| Compound | Symmetry | System | Theory | Remark | Result | lab value |
|---|---|---|---|---|---|---|
| orthorhombic BaSrMg$_2$SeS$_3$ | Pmm2 | - | PBEsol | - | average ε$_∞$ 5.335; long-wavelength index of refraction (isotropic average) 2.310 | - |
| monoclinic YC$_2$ (yttrium dicarbide) | C2/m | - | HSE12+SOC | - | calculated bandgap 0.00 eV | YC2 (CaC2 type (C11a), body-centred tetragonal, I4/mmm): band gap = 0 eV (a metal, no gap) |
| LiZrSe2 | P-3m1 | +1.5% uniaxial strain along [0001], other dimensions held | PBEsol | without LO-TO splitting | highest phonon wavenumber at q = 0 (without LO–TO splitting) 312 cm^-1 | - |
| orthorhombic Sr$_2$CuGe | Amm2 | - | PET-OMAD-S (machine-learned potential) | - | lowest zone-centre optic mode frequency (negative when imaginary) 61.73 cm^-1 | - |